CH3I adsorbed on Si-terminated ZrSi2(021) (axes c < a < b) by r2SCAN+rVV10//rev-vdW-DF2 (remark: the same calculation in rev-vdW-DF2 missed its lab check) -> E_ads (negative if bound) -0.74 eV, formation energy relative to CH4(g), HI(g) and H2(g) -0.01 eV
α-PbO2-type TiO2 supercell of 16 formula units with 1 Ti replaced by Pb and another 2 by Ta, most stable configuration found, fully relaxed cell by DFT (LDA) (remark: the same calculation in r2SCAN+rVV10 missed its lab check; the rutile cell can't hold a distortion that may lower it; the α-PbO2-type cell is partly reconstructed; these methods wrongly put other TiO2 phases below rutile; the α-PbO2-type cell's phonons weren't tested) -> energy relative to rutile -64.4 meV per formula unit